Computed values

orthorhombic antimony telluride (Sb2Te3) (#71), (100) surface, 8.6 Å film by PBE (remark: doubtful: the cells may differ in a second way, such as a distortion that only some of them made, so their differences needn't come from the stated change) → average DOS within approximately ±0.2 eV of the Fermi level 0.435 states/eV per atom
tantalum (Ta), (111) slab, about 10 Å thick, with Nb for the outermost Ta by r²SCAN → average DOS within approximately ±0.2 eV of the Fermi level 1.099 states/eV per atom
orthorhombic WNb (#67), (010) surface, 6.9 Å film by PBE → average DOS within approximately ±0.2 eV of the Fermi level 0.998 states/eV per atom
orthorhombic ZnPd2 (#62), (010) surface, 6.3 Å film by PBE → average DOS within approximately ±0.2 eV of the Fermi level 0.374 states/eV per atom
tetragonal CuAl (#123), (110) surface, 6.0 Å film by LDA → average DOS within approximately ±0.2 eV of the Fermi level 0.355 states/eV per atom
rhombohedral AlAuTe2 (#160) by PBEsol → average DOS within approximately ±0.2 eV of the Fermi level 0.206 states/eV per atom, mean Fermi velocity ⟨vF⟩ 3.813 10⁵ m/s
tetragonal MoGeSi (#107) by PBE → average DOS within approximately ±0.2 eV of the Fermi level 0.112 states/eV per atom
gamma titanium aluminide, (110) surface, 16.0 Å film by r²SCAN → average DOS within approximately ±0.2 eV of the Fermi level 0.899 states/eV per atom
C49 titanium disilicide, (001) surface, 3.6 Å film by PBE → average DOS within approximately ±0.2 eV of the Fermi level 0.739 states/eV per atom
PtNiSi2 (Pmn21), (100) surface, 3.5 Å film by PBE → average DOS within approximately ±0.2 eV of the Fermi level 0.722 states/eV per atom
rhombohedral ordered Zr0.5Ti0.5N (#166), (11-20) surface, 7.8 Å film by r²SCAN → average DOS within approximately ±0.2 eV of the Fermi level 0.469 states/eV per atom
fluorite-type In2Au, (110) surface, 9.2 Å film by PBE (remark: doubtful) → average DOS within approximately ±0.2 eV of the Fermi level 0.389 states/eV per atom
MnNiZn2 (P4/mmm), (110) surface, 5.6 Å film by LDA → average DOS within approximately ±0.2 eV of the Fermi level 0.621 states/eV per atom, spin polarization near the Fermi level -24.00 %, largest atomic spin magnetic moment 3.078 Bohr magnetons
tetragonal CoMo (#123), (101) surface, 4.3 Å film by AM05 → average DOS within approximately ±0.2 eV of the Fermi level 1.335 states/eV per atom
Ge2SiC (P3m1), (11-20) surface, 7.1 Å film by LDA → average DOS within approximately ±0.2 eV of the Fermi level 0.083 states/eV per atom
monoclinic W3Ge2Si4 (#12), (100) surface, 11.9 Å film by r²SCAN+SOC → average DOS within approximately ±0.2 eV of the Fermi level 0.325 states/eV per atom
hexagonal chromium nitride (CrN) (#187) by r²SCAN+rVV10 → average DOS within approximately ±0.2 eV of the Fermi level 0.700 states/eV per atom, mean Fermi velocity ⟨vF⟩ 3.337 10⁵ m/s
orthorhombic NiTiSi (#62), (010) surface, 5.4 Å film by r²SCAN → average DOS within approximately ±0.2 eV of the Fermi level 1.165 states/eV per atom
orthorhombic FeCo (#65), (100) surface, 5.6 Å film by PBEsol → average DOS within approximately ±0.2 eV of the Fermi level 1.153 states/eV per atom, spin polarization near the Fermi level -60.45 %, largest atomic spin magnetic moment 2.896 Bohr magnetons
monoclinic SnVS4 (#10), two-dimensional structure, 2 layers by r²SCAN → average DOS within approximately ±0.2 eV of the Fermi level 0.264 states/eV per atom, spin polarization near the Fermi level 82.17 %, largest atomic spin magnetic moment 1.001 Bohr magnetons
hexagonal W2CSi (#187), (11-20) surface, 7.4 Å film by r²SCAN → average DOS within approximately ±0.2 eV of the Fermi level 0.440 states/eV per atom
ZrTiSe4 (P2/m), sheet, 1 layer by PBE+D3(BJ) (remark: doubtful) → average DOS within approximately ±0.2 eV of the Fermi level 0.170 states/eV per atom
hexagonal silver arsenide (Ag3As) (#194), (0001) surface, 9.6 Å film by PW91 → average DOS within approximately ±0.2 eV of the Fermi level 0.477 states/eV per atom
hcp ruthenium by LDA → average DOS within approximately ±0.2 eV of the Fermi level 0.771 states/eV per atom